Computed values

At the BLYP level, orthorhombic In5AsP2SO2 (space group Pmm2) (remark: doubtful: it includes the strain energy of another functional's geometry) shows an enthalpy of mixing ΔH_mix from the Pmm2 end members In5As3SO2 and In5P3SO2 of 2.103 meV/atom.

According to DFT (PBEsol), orthorhombic TaMnIrRh (space group Pmmm) has a volume per atom of 14 Å3/atom.

At the HSE12 level, Zn2ScPd2 (space group C2/m) shows a density of states within about 0.2 eV of the Fermi energy of 0.261 states/eV per atom.

At the DFT-LDA level, rock-salt BiSe shows a density of states within about 0.2 eV of the Fermi energy of 0.690 states/eV per atom and a Fermi velocity averaged over the Fermi surface of 10.36 10⁵ m/s.

At the r2SCAN meta-GGA level, cubic LuB6 (space group Pm-3m) shows a calculated bandgap of 0.0 eV.

According to r2SCAN meta-GGA, CaMgYWO6 (space group Cm) has an enthalpy of formation of -2.9 eV per atom.

According to DFT (PBEsol), orthorhombic MoPt3 (space group Pmmn) (+0.8% biaxial strain parallel to (100)) has a lowest zone-centre optic mode frequency (negative when imaginary) of 86.69 cm⁻¹.

According to DFT (PBEsol), monoclinic Ga2Al2Bi3Sb (space group C2) has a volume per atom of 31 Å3/atom.